{"formula": "hydroxylated monoclinic HfO2(-111), with 2.3 terminal OH and 2.3 bridging OH per nm²", "case": "surface O atom (bonded to 3 Hf, and to Hf of the adsorbate; 1.0 Å below the adsorbate-free surface's top heavy atom) beside the adsorbed product of the step O-H* + HfI4 → O-HfI3* + HI, coverage 0.76 per nm²", "xc": "r2SCAN ΔSCF on r2SCAN+rVV10 geometries", "remark": "its lab check passed, but had no case like this; the product may have lower forms", "O 1s XPS peak position on a binding-energy scale zeroed at the adsorbate-free surface's vacuum level and calibrated with one measured line [eV]": 535.34, "binding energy offset of the oxygen 1s photoemission peak from the substrate's own peak [eV]": 0.14, "O 1s XPS shift due to initial-state effects, measured from the substrate's own peak [eV]": 0.24, "O 1s final-state shift vs. the substrate line [eV]": -0.10}
{"formula": "dried amorphous SiO2, with strained, exposed Si and 1.4 free OH per nm²", "case": "O atom (bonded to H and C; accepting an H bond from O, donating an H bond to O) of intact adsorbed acetylacetone (enol), coverage 0.69 per nm²", "xc": "r2SCAN ΔSCF on r2SCAN+rVV10 geometries", "remark": "its lab check passed, but had no case like this; one small patch, and a learned potential made the glass; the surface is metastable, as it has a lower form; at best metastable, as a reacted form is lower", "O 1s XPS peak position on a binding-energy scale zeroed at the adsorbate-free surface's vacuum level and calibrated with one measured line [eV]": 539.60, "binding energy offset of the oxygen 1s photoemission peak from the substrate's own peak [eV]": 1.43, "O 1s XPS shift due to initial-state effects, measured from the substrate's own peak [eV]": 1.83, "O 1s final-state shift vs. the substrate line [eV]": -0.40}
{"formula": "bare amorphous Al2O3", "case": "surface O atom (bonded to 2 Al, and to Hf of the adsorbate; 0.2 Å above the adsorbate-free surface's top heavy atom; one of 2 alike) beside reacted HfCl4 (split into Cl3Hf (on Al and O) and Cl (on Al)), coverage 0.90 per nm²", "xc": "r2SCAN ΔSCF on r2SCAN+rVV10 geometries", "remark": "its lab check passed, but had no case like this; one small patch, and a learned potential made the glass; other products may be lower", "O 1s XPS peak position on a binding-energy scale zeroed at the adsorbate-free surface's vacuum level and calibrated with one measured line [eV]": 537.30, "binding energy offset of the oxygen 1s photoemission peak from the substrate's own peak [eV]": 0.43, "O 1s XPS shift due to initial-state effects, measured from the substrate's own peak [eV]": 0.68, "O 1s final-state shift vs. the substrate line [eV]": -0.25}